DFT results

crystal, space group, case, theory, remark, ¹⁷⁷Hf isotropic hyperfine parameter a_iso [MHz], ¹⁷⁷Hf dipolar HFC A_dip (A∥ = A_iso + 2A_dip) [MHz]
monoclinic HfO₂, #14, "Co interstitial, charge 0, spin 1/2, about C1 symmetry, nucleus: Hf with 7 O at 2.04 to 2.25 Å, 4.88 Å from the atom with the most spin", r2SCAN on HSE06 geometries, "hardly checked against measurements for such a metal; the orbital term is left out, and may be large; the isotropic part lacks core polarization", -10.8, -0.39